When gaseous BCl (name: boron monochloride) is calculated with binary-encounter-Bethe (BEB) theory on G0W0 levels//ωB97X-D3(BJ) (remark: this method missed its lab check), the peak total electron-impact ionisation cross-section is 5.22 Å². When gaseous BH (name: boron monohydride) is calculated with binary-encounter-Bethe (BEB) theory on Hartree-Fock orbitals with an ωB97M-V threshold (remark: this method missed its lab check), the peak total electron-impact ionisation cross-section is 2.88 Å². We ran binary-encounter-Bethe (BEB) theory on Hartree-Fock orbitals with an ωB97M-V threshold on gaseous SiMe(OMe)2 (name: dimethoxo(methyl)silicon) (remark: this method missed its lab check) and found that its peak total electron-impact ionisation cross-section is 14.2 Å². When gaseous Ge(OH)3 (name: trihydroxogermanium) is calculated with binary-encounter-Bethe (BEB) theory on Hartree-Fock orbitals with an ωB97M-V threshold (remark: this method missed its lab check), the peak total electron-impact ionisation cross-section is 7.94 Å². We ran binary-encounter-Bethe (BEB) theory on G0W0 levels//ωB97X-D3(BJ) on gaseous MoF4 (name: molybdenum tetrafluoride) (remark: not checked against measurements) and found that its peak total electron-impact ionisation cross-section is 9.13 Å² and its peak position of the electron-impact ionization cross section is 112 eV. When gaseous SiOCl(OH) (name: chloro(hydroxo)oxosilicon) is calculated with binary-encounter-Bethe (BEB) theory on Hartree-Fock orbitals with an ωB97M-V threshold (remark: this method missed its lab check), the peak total electron-impact ionisation cross-section is 8.51 Å². When gaseous In(OH)3 (name: trihydroxoindium) is calculated with binary-encounter-Bethe (BEB) theory on G0W0 levels//ωB97X-D3(BJ) (remark: this method missed its lab check), the peak total electron-impact ionisation cross-section is 10.3 Å². We ran binary-encounter-Bethe (BEB) theory on G0W0 levels//ωB97X-D3(BJ) on gaseous InBr3(NHMe2) (name: tribromo(dimethylamine)indium) (remark: this method missed its lab check) and found that its peak total electron-impact ionisation cross-section is 25.1 Å². We ran binary-encounter-Bethe (BEB) theory on Hartree-Fock orbitals with an ωB97M-V threshold on gaseous Sn(OMe) (name: methoxotin) (remark: this method missed its lab check) and found that its peak total electron-impact ionisation cross-section is 8.79 Å². We ran binary-encounter-Bethe (BEB) theory on G0W0 levels//ωB97X-D3(BJ) on gaseous VOBr3 (name: tribromooxovanadium) (remark: not checked against measurements) and found that its peak total electron-impact ionisation cross-section is 16.9 Å² and its peak position of the electron-impact ionization cross section is 68 eV. We ran binary-encounter-Bethe (BEB) theory on G0W0 levels//ωB97X-D3(BJ) on gaseous Al(allyl)3 (name: tris(allyl)aluminium) (remark: this method missed its lab check) and found that its peak total electron-impact ionisation cross-section is 28.1 Å². We ran binary-encounter-Bethe (BEB) theory on Hartree-Fock orbitals with an ωB97M-V threshold on gaseous Cu(Me-amd)2 (name: bis(N,N'-dimethylacetamidinato)copper) (remark: not checked against measurements) and found that its peak total electron-impact ionisation cross-section is 30.8 Å² and its peak position of the electron-impact ionization cross section is 80 eV.